Simulation summary

[r2SCAN meta-GGA] OsRe (No. 51), (111) face: work function = 5.1 eV
[r2SCAN meta-GGA] GaCuPd3 (No. 63), (001) face: work function = 4.8 eV